{"formula": "bare W(110)", "case": "Cl atom (bonded to 3 W of the surface) of reacted SiHCl3 (split into Cl2HSi (on W) and Cl (on W)), coverage 0.88 per nm²", "xc": "PBEsol ΔSCF on r²SCAN+rVV10 geometries", "remark": "its lab check passed, but had no case like this; other products may be lower", "Fermi-referenced Cl 2p3/2 XPS binding energy calibrated to a single measured peak [eV]": 199.69}
{"formula": "clean molybdenum (110) surface", "case": "reaction [C5H7O2]* + Mo(NtBu)2(NMe2)2 → NMe2* + [C5H7O2]Mo(NtBu)2(NMe2)* (Mo(NtBu)2(NMe2)2 = bis(tert-butylimido)bis(dimethylamido)molybdenum) at a full inhibitor layer of acetylacetone (enol) (bound by Hacac → C5H7O2* + ½ H2; 3.3 per nm²), less one molecule per cell,, 10 Pa gas pressure, 1.54 nm² cell", "xc": "transition-state theory on rev-vdW-DF2//r²SCAN+rVV10", "remark": "not checked against measurements; from a constrained structure, not a true saddle; with estimated vibrations", "common logarithm of the forward reaction rate coefficient (per second, from the adsorbed state) at 250 °C": -10.5}
{"formula": "glassy InGaZnO4", "case": "O atom (bonded to 3 In and 1 Zn; 3.38 Å from the defect) at an O vacancy (charge 0; the missing O was bonded to 1 In, 2 Ga and 1 Zn; nearest metals Ga at 1.5 Å, Ga at 1.7 Å, Zn at 2.2 Å, In at 2.4 Å and Ga at 3.5 Å)", "xc": "HSE06 on r²SCAN geometries", "remark": "such values missed their lab check; a learned potential made the glass", "¹⁷O C_Q [MHz]": 3.05}
{"formula": "bare m-WO3(001) surface", "case": "ordered monolayer of the thiol C8H18S (R-SH → RS* + H*, R = octyl, H* on a surface anion), 3.69 molecules/nm², 2 per cell", "xc": "BEEF-vdW on rev-vdW-DF2 geometries", "remark": "this kind of calculation missed its lab check; such changes were mostly too negative; protons moved, so the layer isn't quite the equation's product", "change in work function after coating, taken as the vacuum-level step with band bending neglected [eV]": -1.84}